| compound | case | method | remark | result |
|---|---|---|---|---|
| an O vacancy with added Cl near the interface of amorphous SiO2 on amorphous InGaZnO4 (model 2) | 5.7 Å into the amorphous SiO2 from interface 1 | HISS | one site in one model; not checked against measurements | E_bind of Cl (isolated-atom reference, positive = stable against loss of the atom), same charge +1 with and without the atom 4.21 eV; E_bind of Cl (isolated-atom reference, positive = stable against loss of the atom), same charge 0 with and without the atom 0.76 eV; binding energy of Cl relative to a free Cl atom (positive if bound), Fermi level at the VBM of amorphous InGaZnO4 0.85 eV; energy required to remove the Cl atom to a free atom, with the Fermi level at midgap of amorphous InGaZnO4 2.63 eV; binding energy of Cl relative to a free Cl atom (positive if bound), Fermi level at the CBM of amorphous InGaZnO4 1.51 eV |
| missing O atom with Cl added, near the boundary of amorphous Al2O3 on amorphous InGaZnO4 | 0.6 Å into the a-Al2O3 from interface 1 | DFT (r2SCAN) | one site in one model; a lower structure may be missing; not checked against measurements | binding energy of Cl relative to a free Cl atom (positive if bound), Fermi level at the VBM of amorphous InGaZnO4 0.41 eV; energy required to remove the Cl atom to a free atom, with the Fermi level at midgap of amorphous InGaZnO4 1.16 eV; binding energy of Cl relative to a free Cl atom (positive if bound), Fermi level at the CBM of amorphous InGaZnO4 1.92 eV |